| compound | symmetry | case | theory | volume [Å³/atom] |
|---|---|---|---|---|
| GaAl3N2P2 | P3m1 | +3% biaxial strain in the (0001) plane | HSE06 | 15.9 |
| ordered AlP0.75As0.25 | P-4m2, #115 | (001) in-plane biaxial strain of +2% | GFN1-xTB (tight binding) | 21.8 |
| GaB4As5 | Cm, #8 | - | HSE06 | 15.2 |
| NiHfGe | P63mc, #186 | - | PET-OMat-S (machine-learned potential) | 15.7 |